Computed values

ZnSiO3 in Ibam was studied in r²SCAN (remark: elastically unstable), where its elastic modulus c44 equals 23.5 GPa, its elastic modulus c55 equals -11.5 GPa and its elastic modulus c66 equals 54.1 GPa.
Within r²SCAN, SrMnS2 in P21/c is found to have an elastic modulus c46 of -6.8 GPa.
monoclinic As2 Co1 Ni1 Zr4 in Pm was studied in r²SCAN, where its elastic modulus c11 equals 279 GPa, its elastic modulus c12 equals 92.8 GPa, its elastic modulus c13 equals 82.1 GPa, its elastic modulus c22 equals 244 GPa, its elastic modulus c23 equals 111 GPa and its elastic modulus c33 equals 216 GPa.
Within r2SCAN+rVV10, triclinic C₄H₁₂BKO₁₂Sr in P1 is found to have an elastic modulus c45 of 0.2 GPa, an elastic modulus c46 of -1.3 GPa and an elastic modulus c56 of 3.5 GPa.